Calculated properties

Q: What does DFT-PBE give for rhombohedral SbNi2AlO6 in R3 ((0001) plane strained biaxially by +2%)?
A: The atomic volume is 10.5 Å^3/atom.

Q: What does DFT-PBEsol give for orthorhombic Sn2Ag3Pd3 in Pmm2 ((100) plane strained biaxially by -0.8%)?
A: The atomic volume is 16.6 Å^3/atom.